Calculated properties

the aqueous cleavage of the In-N bond of In(OH)F(H2O)-NHIn(OH)2(H2O) (a cluster model of InN) by water, 3 further explicit waters, in pure water, hydrolysis; ωB97M-V/SMD//B3LYP-D4 (remark: this method missed its lab check; the metal has fewer neighbors than in many solids, so may react far more easily than its film; the metal may hold too few waters; ωB97M-V's barriers on metals are below measured ones; forms with a further bridge, which can be much lower, were left out); ΔG‡ component at 25 °C from the electronic energy in vacuum: 84.3 kJ mol⁻¹; solvation contribution to the Gibbs free energy of activation (implicit solvent, 25 °C): -16.8 kJ mol⁻¹; ΔZPE term of the free-energy barrier ΔG‡ at 25 °C: -0.5 kJ mol⁻¹; thermal enthalpy part of the Gibbs energy barrier at 25 °C: -1.1 kJ mol⁻¹; entropic contribution (−TΔS‡) to the Gibbs free energy of activation at 25 °C: 1.6 kJ mol⁻¹